Computed values

## thermal atomic layer deposition of Mo5Si3 on the silicon-terminated (110) surface of Mo5Si3 from Mo(N(CH3)2)4 followed by SiH3N(CH3)2, doses: 10 Pa for 2 s then 100 Pa for 10 s, with 5 s purges
a mean-field microkinetic model on r2SCAN+rVV10//rev-vdW-DF2 (worse than guessing on published processes) results
remark: this model missed its lab check; growth from the precursor alone may be false; the model has no sink for the precursor's carbon, so any that stays limits growth; saturation is unsure, as dense layers rebuild the surface; no growth of Mo5Si3, with solid SiC favoured; that may be false, as this functional puts deposition too far uphill
net GPC (Mo, 200 °C): 0.093 atoms/nm²
net GPC (Si, 200 °C): 0.18 atoms/nm²